Computed values

gaseous MnCp(C2Me2)(CO), name: (2-butyne)(carbonyl)(cyclopentadienyl)manganese by ωB97M-V//ωB97X-D3(BJ) (remark: a ground state's spin is unsure) => Mn 3d share of the orbital emptied by vertical ionization 62 %, C 2p share of the orbital emptied by vertical ionization 34 %, root-mean-square radius of the orbital emptied by vertical ionization 1.6 Å